Simulation summary

monoclinic ZrO2 [P21/c], C on O's site, on the O site with 3 Zr neighbours at a mean 2.09 Å, net spin 1 μB at charge +5 and 0 μB at charge +4, in a metastable form at charge +5 by r2SCAN (remark: it has rearranged away from the named sites; one charge is never the lowest (negative U); this method missed its lab check) → (5+/4+) CTL above the VBM 0.54 eV, (5+/4+) CTL below the CBM 3.62 eV
InGaZnO4 (amorphous, surface OH: 6.9 nm⁻²), band of the antisymmetric C-H stretch of CH3 bonded to Sn (6 modes per cell) at the reacting site before the step O-SnMe3* + H2O → O-SnMe2(OH)* + CH4 (earlier: SnMe4 binds at O-H and loses Me as CH4), supercell cross-section 1.2 nm² by PBEsol (remark: not checked against measurements; one small patch, and a learned potential made the glass) → infrared band strength per cell for out-of-plane polarisation 2.5 km/mol
α-cristobalite SiO2 (101) with silanol number αOH = 4.9 nm⁻² (single silanols), C atom (bonded to 2 H, O and C; one of 3 alike) of intact adsorbed Al(OEt)3, adsorbed at a surface density of 0.61 × 10¹⁴ per cm² by HSE06 ΔSCF on r2SCAN+rVV10 geometries (remark: not checked against measurements) → core-level C 1s binding-energy shift (relative to C bonded to 2 H, O and C in gaseous Al(OEt)3) -0.34 eV
non-crystalline Ga-Zn oxide of metal composition Ga:Zn = 2:1, Ga atom (bonded to 4 O; 3.96 Å from the defect) at an O vacancy with one H 3.4 Å away (charge +1; as H on metal; the missing O was bonded to 2 Ga and 1 Zn; the metals nearest to the vacant site are Ga at 1.7 Å, Ga at 2.0 Å, Zn at 2.1 Å, Ga at 3.3 Å and Zn at 3.4 Å) by LAK on r2SCAN geometries (remark: such values missed their lab check; a learned potential made the glass) → C_Q(⁷¹Ga) 17.0 MHz
4H-SiC [P63mc], Ir on Si's site, 4H polytype, charge -2, spin 3/2, on the hexagonal site of Si, about C3v symmetry, nucleus: Si with 4 C at 1.83 to 1.90 Å, 3.09 Å from the atom with the most spin, mean of 3 alike by r2SCAN on HSE06 geometries → spin-up minus spin-down electron count in the atom's Voronoi cell 0.025 electrons
BP:Si (F-43m, N_Si = 6.7×10²⁰ cm⁻³, 1.56% of B sites), periodically doped with neutral impurities, r2SCAN cell parameters from before doping, excluding SOC by TASK on r2SCAN geometries (remark: not checked against measurements) → Fermi level position above the CBM (pristine host, same electron density, compensating jellium) 0.199 eV
amorphous InGaZnO_x (In/Ga/Zn molar ratio 2/1/2), In atom (neighbours O at 2.07, 2.08, 2.15, 2.20 and 2.21 Å; nearest metal Zn at 2.97 Å; 7.35 Å from the defect) at an O vacancy holding one H (charge 0; as H on metal; the missing O was bonded to 2 Ga and 1 Zn; nearest metals Ga at 1.7 Å, Zn at 1.9 Å, Ga at 2.3 Å, Zn at 3.0 Å and In at 3.4 Å) by r2SCAN (remark: a learned potential made the glass; it may ionize in a larger cell; this form is never the stable one in HSE06) → s-like net spin within the atom's PAW radius 0.003 electrons, p-orbital spin population in the atom's PAW sphere 0.000 electrons, d-orbital spin population in the atom's PAW sphere 0.000 electrons
amorphous InGaZnO_x (In/Ga/Zn molar ratio 2/1/3), nearest metal to an H on metal at an O vacancy holding one H (charge -1; with two electrons trapped on metals) by HSE06 ΔSCF on r2SCAN geometries (remark: not checked against measurements; a learned potential made the glass; without the cell's charged background, about 0.2 eV higher per unit of positive charge; most sites may ionize in a larger cell; some sites aren't minima in HSE06; some sites include a lasting rearrangement of the glass; most sites are probably less stable than at charge +1) → average In 3d BE shift for the 3 sites with 4 O and 1 H nearest neighbors (vs. the In mean in the defect-free film) -0.05 eV, average In 3d BE shift for the 5 sites with 5 O and 1 H nearest neighbors (vs. the In mean in the defect-free film) -0.24 eV, Zn 2p ⟨ΔEb⟩ over 11 Zn sites (zero at the mean Zn binding energy of the film without defects) 0.19 eV, minimum Zn 2p core-level binding-energy shift over 11 Zn sites (relative to the Zn mean in the defect-free film) -0.17 eV, Zn 2p binding energy minus its mean over Zn atoms in the defect-free film, highest of 11 sites where the atom in question is Zn 0.62 eV, average Zn 2p BE shift for the 8 sites with 3 O and 1 H nearest neighbors (vs. the Zn mean in the defect-free film) 0.29 eV
gaseous Ir(CO)2(NO), name: dicarbonyl(nitrosyl)iridium by G0W0@ωB97X-D3(BJ)//ωB97X-D3(BJ) (remark: not checked against measurements) → electron binding energy of occupied level 7, numbered downward from the highest with degenerate levels taken together 16.6 eV, electron binding energy of occupied level 8, numbered downward from the highest with degenerate levels taken together 17.0 eV, electron binding energy of occupied level 9, numbered downward from the highest with degenerate levels taken together 18.1 eV, electron binding energy of occupied level 10, numbered downward from the highest with degenerate levels taken together 19.5 eV, electron binding energy of occupied level 11, numbered downward from the highest with degenerate levels taken together 22.9 eV, electron binding energy of occupied level 12, numbered downward from the highest with degenerate levels taken together 35.3 eV
aluminium nitride, scandium-vacancy pair (ScAl–VAl), charge -2, spin 1/2, about C1 symmetry, nucleus: N with 3 Al at 1.87 to 1.89 Å, with the most spin by HSE06 → ¹⁴N isotropic hyperfine coupling constant 29.8 MHz, nitrogen-14 anisotropic hyperfine parameter (A∥ − a)/2 37.6 MHz, ¹⁴N nuclear quadrupole coupling constant 5.48 MHz, η 0.04, spin-up minus spin-down electron count in the atom's Voronoi cell 0.830 electrons, spin-up minus spin-down s occupation in the atom's PAW sphere 0.021 electrons
subsurface interstitial N under the Rh(100) surface, the most weakly bound atom of an adsorbed layer of 5.2 N atoms/nm² (3 per cell), with the others left on the surface, most stable site 2.15 to 4.3 Å deep by RPBE on rescaled rev-vdW-DF2 geometries (remark: the same calculation in rev-vdW-DF2 missed its lab check on pure metals) → energy referenced to nitrogen adsorbed on the surface 2.03 eV
gas-phase dissociative electron attachment e⁻ + ScCl3(SMe2) → ScCl2(SMe2) + Cl⁻ by CCSD(T)//ωB97X-D3(BJ) (remark: not checked against measurements) → thermodynamic energy threshold E_thr at 0 K 2.01 eV
CH3OH adsorbed on Mo(321) precovered with 7.2 Cl per nm², 1.11 nm² cell by optB88-vdW//rev-vdW-DF2 (remark: the same calculation in rev-vdW-DF2 missed its lab check on clean surfaces) → energy of adsorption (negative = exothermic) -1.01 eV, coverage-induced change in adsorption energy from the clean surface (positive if weaker) 0.04 eV
Ru(CH2CHCHCH2)(CO)3* → Ru(CH2CHCHCH)(CO)3* + H* on Ru(0001) already carrying 10.1 × 10¹⁴ O adatoms/cm², cell cross-section 1.59 nm^2 by harmonic transition-state theory on r2SCAN+rVV10//rev-vdW-DF2 (remark: the same calculation in rev-vdW-DF2 missed its lab check on clean surfaces' barriers; may be too fast, as any rise to the separated fragments isn't counted) → log10(reaction probability per collision from the gas) at 300 °C, site blocking by the layer ignored 0.0
polar orthorhombic (Pca21) Hf0.5Zr0.5O2 with Ca on 6.25% of the cation sites and compensating vacancies on 3.12% of the O sites, (111) film at +2% biaxial strain, one quasi-random Hf15Zr15Ca2O62 cell, uniform polarization reversal with oxygen crossing the cation planes, through Pbcm by r2SCAN+rVV10 → mean anion travel with respect to the cation sublattice 0.753 Å, average dynamical charge per anion along the switching path -1.99 e
bare Al(111) slab, O atom (bonded to 3 Al of the surface; one of 2 alike) of the adsorbed product of the step O2 → O* + O* (O2 dissociates at its O-O bond), adsorbed at a surface density of 0.91 × 10¹⁴ per cm² by RPBE ΔSCF on r2SCAN+rVV10 geometries (remark: not checked against measurements; the product may have lower forms) → EB(O 1s) + Φ(adsorbate-free surface) − EB(O 1s of O bonded to 2 H in gas-phase H2O) -5.02 eV